Compound; Space group; System; Method; Remark; Result
orthorhombic hafnium(IV) oxide (HfO2); Pca2_1, No. 29; tantalum replacing hafnium, net spin 1 μB at charge -2 and 0 μB at charge -3, in a metastable form at charge -3; DD-r2SCAN; one charge is never the lowest (negative U); "(-3/-2) CTL above the VBM 5.82 eV; (-3/-2) CTL below the CBM 1.06 eV"
two-dimensional GeS monolayer with the SnS-type lattice; -; at +4% biaxial strain, in a form with no polar shift, on the polar form's lattice; r2SCAN+rVV10; not checked against measurements; total energy with respect to the polar structure 1032.09 meV per 4-atom cell
the reaction Ti(CH3)Cl3* + H* → TiCl3* + CH4* on N/Ti-terminated TiN(100); -; -; RPBE//rev-vdW-DF2; this method puts whole depositions too far uphill; surface reaction energy ΔE, each adsorbate in its own cell -0.40 eV
single gas-phase pair of neutral Cs and Bi atoms; -; lowest electronic state found, classical scattering by the repulsive part of the potential, by centre-of-mass energy; scalar-relativistic MP2; not checked against measurements; "momentum-transfer cross section at 100 eV 6.72 Å²; momentum-transfer cross section at 300 eV 4.25 Å²; momentum-transfer cross section at 1000 eV 2.43 Å²; momentum-transfer cross section at 3000 eV 1.34 Å²"
gas-phase dissociative electron attachment e⁻ + TeMe(SiH3) → TeMe + SiH3⁻; -; -; ωB97M-V//ωB97X-D3(BJ); not checked against measurements; reaction threshold energy from thermochemistry at 0 K 1.14 eV
Pca2₁ Hf0.5Zr0.5O2 with 12.5% Ga on cation sites, compensated by vacancies on 3.12% of O sites; -; (111) film at +2% biaxial strain, one quasi-random Hf14Zr14Ga4O62 cell; r2SCAN+rVV10; the polar phase is strongly distorted; "effective coordination number of Ga 5.0; mean bond length around Ga 1.959 angstrom; effective coordination number of Hf 6.2; mean bond length around Hf 2.118 angstrom; effective coordination number of Zr 6.3; mean bond length around Zr 2.134 angstrom"
monoclinic zirconium(IV) oxide; P2_1/c, No. 14; interstitial zirconium, charge -1, spin 1/2, about C1 symmetry, nucleus: Zr with 7 O at 2.14 to 2.31 Å and 1 Zr at 2.67 Å, with the most spin; DD-PBE0 on HSE06 geometries; -; site spin magnetisation (Voronoi-cell integration) 0.296 electrons
*MoO2(NH2)Cl → *MoO2Cl + *NH2 on β-Mo2N(001) (Mo/N-terminated); -; -; rev-vdW-DF2; this method missed its lab check; reaction barrier measured from the adsorbed reactant 0.92 eV